Calculated properties

At the HSE06-D3(BJ)//r2SCAN+rVV10 with a ωB97M-V cluster correction level, the reaction O-H* + SiCl4 + NMe3 → O-SiCl3* + NMe3·HCl (first ligand exchange) on α-cristobalite SiO₂(101) with a single-silanol density of 4.9 nm⁻² (1.63 nm² cell) (remark: not checked against measurements) shows a co-adsorption energy of both molecules before reaction (negative if bound) of -1.40 eV, a reaction energy (from the separated reactants to the separated products) of -1.17 eV, a reaction energy (from the separated reactants to the adsorbed products, before desorption) of -2.70 eV and a desorption energy of the gaseous product of 1.53 eV.